Calculated properties

| Formula | Space group | Case | Theory | Calculated Eg [eV] | expt. |
|---|---|---|---|---|---|
| hexagonal tungstia | P6_3, No. 173 | - | DD-r2SCANH | 3.92 | WO3 (P21/c): band gap = 2.7 eV (n-type) |
| monoclinic Ti2ZrHfGe2 | P2_1/m, No. 11 | (2,2) superlattice | rSCAN | 0.00 | - |
| cubic BiBaN3 | Pm-3m, No. 221 | - | HISS | 0.00 | - |
| TaMoCoRh | Pmmm | - | HSE12 | 0.00 | - |
| NbMoN2 | P63/mmc | - | TM | 0.00 | - |
| BeCd2SSe2 | Imm2 | - | evGW0@PBEsol | 2.01 | - |
| tetragonal HgCdSe2 | P4/mmm, No. 123 | (1,1) superlattice | HSE12s | 0.00 | - |
| monoclinic SnAgCuMgTe4 | P2, No. 3 | (2,2) superlattice | PBEsol | 0.00 | - |